Computed values

DFT-r2SCAN predicts that Nb2MoCo intermetallic (space group P4/mmm) has a net magnetization of 0.33 Bohr magnetons per atom.